First-principles data

At the PBEsol level, BiIn2Ca [P4/mmm, #123] shows a lowest optical phonon frequency at Γ (imaginary shown as negative) of -33.47 cm⁻¹. At the PET-MAD-S 1.6 (machine-learned potential) level, NbMo2VO8 [P2/m, #10] shows a lowest optical phonon frequency at Γ (imaginary shown as negative) of 71.01 cm⁻¹. At the MACE-MPA-0 (machine-learned potential) level, Cr2TaBC [Pmc21, #26] shows a lowest optical phonon frequency at Γ (imaginary shown as negative) of 32.33 cm⁻¹. According to PBEsol, V2TaHfGe2 [P4mm, #99] has a lowest optical phonon frequency at Γ (imaginary shown as negative) of 81.43 cm⁻¹.